{"compound": "outward O diffusion at Ti(0001)", "system": "oxygen at 1.9 atoms/nm², resurfacing from the most favorable site at most 2.15 Å deep to the most favorable surface site", "method": "BEEF-vdW on rescaled rev-vdW-DF2 geometries", "remark": "the same calculation in rev-vdW-DF2 missed its lab check; magnetic, but relaxed without spin", "overall activation barrier E_a (not ZPE-corrected) [eV]": 0.76}
{"compound": "NH3(ads) → NH2(ads) + H(ads) over N-precovered (6.2 per nm²) Ru/Si-terminated RuSi(110) of the CsCl type", "system": "A = 0.97 nm²", "method": "harmonic transition-state theory on r2SCAN+rVV10//rev-vdW-DF2", "remark": "the same calculation in rev-vdW-DF2 missed its lab check on clean surfaces' barriers; the surface itself rearranges", "decadic logarithm of the forward rate coefficient in s⁻¹ at 200 °C": -1.9, "decadic logarithm of the forward rate coefficient in s⁻¹ at 300 °C": 0.8, "decadic logarithm of the forward rate coefficient in s⁻¹ at 400 °C": 2.6}
{"compound": "post-reaction adduct of the vapor-phase silylation Zr(N(CH3)2)4 + SiH4 → Zr(N(CH3)2)3(SiH3) + HN(CH3)2", "system": "spin singlet", "method": "ωB97X-D3(BJ)", "Zr-N internuclear distance for the bond broken in going from reactants to products [Å]": 2.50, "Mayer bond order (MBO) of the Zr–N bond cleaved during the reaction": 0.27, "H-Si internuclear distance for the bond broken in going from reactants to products [Å]": 3.14, "Mayer bond order (MBO) of the H–Si bond cleaved during the reaction": 0.00, "Zr–Si separation for the bond created by the reaction [Å]": 2.76, "Zr-Si Mayer bond order (bond formed by the reaction)": 0.86}
{"compound": "gas-phase DEA channel HfCl4(PH3) + e⁻ → HfCl4⁻ + PH3", "method": "CCSD(T)//ωB97X-D3(BJ)", "remark": "not checked against measurements", "thermodynamic threshold energy at 0 K [eV]": -0.74}
{"compound": "Si0.5Ge0.5(100)-(2×1), with one Cl on each dimer atom", "system": "etch step (*Si)GeCl3 + Cl(g) → *Si• + GeCl4(g) (Cl• breaking the last Ge-Si back bond, from the Ge side; once the site has reacted with 2 Cl2), at a site where one Ge atom starts bonded to Cl at 2.17, Cl at 2.17, Cl at 2.17, Si at 2.52 Å, 1.22 nm² cell", "method": "transition-state theory on HSE06-D3(BJ)//r2SCAN+rVV10", "remark": "this method missed its lab check on barriers; includes the strain of a crowded layer; one random arrangement of the alloy; semilocal DFT tends to lower or remove radicals' barriers", "log10 of the rate constant (s⁻¹) from the adsorbed state at 25 °C": 4.5, "log10 of the rate constant (s⁻¹) from the adsorbed state at 250 °C": 7.8, "log10 of the rate constant (s⁻¹) from the adsorbed state at 600 °C": 9.6}
{"compound": "zincblende gallium arsenide", "space_group": "F-43m", "system": "Mo at the Ga position (Mo(Ga)), global-minimum configuration found for each charge state", "method": "HSE06 hybrid DFT", "remark": "a charge isn't stable at this strain", "formation energy change ΔE_form at the VBM for defect charge -1 and a +1.5% hydrostatic change in cell volume [meV]": -14, "E_f(ε) − E_f(0) for charge state q = -1 with E_F at the VBM, biaxial strain ε = +2% in the (001) plane, most favorable orientation [meV]": -165, "E_form(ε = +1%) − E_form(ε = 0), uniaxial σ ∥ [110], q = -1, E_F = E_V, lowest-energy orientation [meV]": -40}
{"compound": "La interstitial in a-Na2Si2O5", "system": "q = +3 e, averaged over the simulation cells", "method": "HSE06 on r2SCAN geometries", "remark": "not checked against measurements; a learned potential made the glass; a saddle is unconfirmed; a lower path may be missing", "energy barrier to migrate 10 Å from the most stable site [eV]": 3.28}
{"compound": "silicon", "space_group": "Fd-3m", "system": "substitutional Au on the Si site at the 90° Shockley partial dislocation, Burgers vector 1/6⟨112⟩, line along ⟨110⟩, glide plane (111), core structure: glide set, with the single-period reconstruction, one defect per 15.4 Å of line", "method": "HSE06 on r2SCAN geometries", "remark": "the same calculation in r2SCAN missed its lab check", "defect–dislocation binding energy for q = +1, positive for attraction [eV]": 1.62, "defect–dislocation binding energy for q = -1, positive for attraction [eV]": 1.68}
{"compound": "Ga7AlAs8", "space_group": "F-43m", "system": "Se on As's site, an ordered alloy, on the 16e site with 1 Al + 3 Ga neighbours at a mean 2.45 Å, with the pure elements as reservoirs", "method": "r2SCAN with HSE06 band edges", "remark": "not checked against measurements", "formation energy with the Fermi level at midgap [eV]": -0.15, "ground-state defect charge for E_F − E_V = E_g/2 [e]": 1}
{"compound": "interstitial H near the interface of HfO2/SiO2 on Si0.75Ge0.25(001) strained to Si", "system": "3.7 Å into the Si0.75Ge0.25 from interface 1, the upper (001) face of Si0.75Ge0.25 against SiO2, bonded to 2 Si at charge +1, bonded to 1 Si at charge -1", "method": "HSE06 hybrid DFT", "remark": "one site in one model", "spin-only total magnetic moment of the supercell, charge state 0 [Bohr magnetons]": 1, "length of the shortest bond formed by the H atom, with Si, charge state 0 [Å]": 1.647, "IAO partial charge on H (charge state 0) [e]": -0.10, "largest atomic Hirshfeld spin population, on Si, charge state 0 [Bohr magnetons]": 0.25}
{"compound": "monoclinic zirconia", "system": "C–Hf defect pair (C(O)–Hf(Zr)), charge +1, spin 1/2, on the O site with 3 Zr at a mean 2.09 Å, about C1 symmetry, nucleus: Zr with 7 O at 2.07 to 2.25 Å, 3.06 Å from the atom with the most spin", "method": "r2SCAN on HSE06 geometries", "remark": "the isotropic part is numerically unsure by about 3 MHz; the isotropic part lacks core polarization; in a test radical the isotropic part was over 25% off the all-electron value", "isotropic hyperfine parameter a for zirconium-91 [MHz]": -4.30}
{"compound": "bond-breaking step CHCHCHCHCHCCHCH* → CHCHCCHCH* + CHCHCH* on η2-CuAl(001) (b < c < a) terminated in Al/Cu", "method": "optB88-vdW//rev-vdW-DF2", "remark": "not checked against measurements", "surface reaction energy ΔE, each adsorbate in its own cell [eV]": -0.22}